Calculated properties

Sr3MnTiO7 [I4mm] by r2SCAN+U -> distance to the next valence band of its spin 0.00 eV